Crystal, Space group, Case, Theory, Remark, Result
ordered Mg₀.₅Zn₀.₅O, "Cm, no. 8", "V_Mg× (site 1 of 3), 36-atom cell, from the pure elements", rSCAN, doubtful: it includes the strain energy of another functional's geometry, formation enthalpy 9.09 eV
AgEuSeF, -, "(101) thin film, about 11 Å thick", HSE12s, -, largest atomic spin magnetic moment 6.900 μB
AlIn2B3P3Sb3, P31m, -, PET-OMAD-S (machine-learned potential), -, average volume per atom 20.6 Å^3/atom
HgSnAs2, I-42d, "neutral Hg-on-As antisite, 32-atom cell, from the pure elements", r2SCAN meta-GGA, -, formation enthalpy 1.01 eV